Calculated properties

Within r2SCAN, the Sc_Y⁰ defect in ScYTe (space group P4/nmm, #129) (24-atom simulation cell, with respect to the elemental phases) is found to have an energy of formation of 0.53 eV.

Within LDA, Ag₅Au₇ (space group C2/m, #12) (remark: doubtful) is found to have a density of states within about 0.4 eV of the Fermi energy of 0.250 states/eV per atom.

TiRe2S3Se3 (space group Cm) was studied in PET-OMAD-S (machine-learned potential) (remark: doubtful: it includes the strain energy of another functional's geometry), where its ΔH_f equals -0.69 eV/atom.

Within r2SCAN+D3(BJ)-ATM, Hf4ZrSe8Te2 (space group Cm) (remark: doubtful: the gap is so narrow that the bands may be crossed or inverted) is found to have a calculated band-gap energy of 0.09 eV.

CoRu₇ (space group P6̄m2, #187) was studied in HSE06, where its net magnetic moment μ equals 0.32 μB per atom.

Within PBEsol, a (101)-oriented surface of PdMoHf₄ (space group P4/mmm, #123) (9.4 Å slab) is found to have a calculated band-gap energy of 0.00 eV.

The Va_V⁰ defect in Rh₆VTa (space group P4/mmm, #123) (32-atom supercell) was studied in r2SCAN, where its density of states within about 0.4 eV of the Fermi energy equals 0.740 states/eV per atom.

Within HSE06, the Ge_Ga defect (site 1 of 2) in Ga₂In₄PAs₅ (space group Pm, #6) (with 25% germanium) is found to have a calculated E_gap (HOMO-LUMO) of 0.000 eV.